{"compound": "wurtzite-stannite Cu2HgGeS4", "system": "P = 4 GPa", "method": "r²SCANh", "theoretical minimum direct energy gap [eV]": 1.234, "expt.": "Cu2HgGeS4 (high-temperature orthorhombic, Pmn21) at ambient pressure: band gap = 1.6 eV"}
{"compound": "2H-LiTaS2", "space_group": "P6_3/mmc", "system": "uniaxially strained by -1.5% along [1-100], zero transverse strain", "method": "PBEsol", "theoretical minimum direct energy gap [eV]": 1.674}
{"compound": "C4H7BrINS2", "space_group": "Cc", "method": "r²SCAN+SOC", "theoretical minimum direct energy gap [eV]": 2.807}
{"compound": "C8H28F10N4O2Ti2", "space_group": "P2_1/c", "method": "PBEsol+U", "remark": "not the ground state", "theoretical minimum direct energy gap [eV]": 1.291}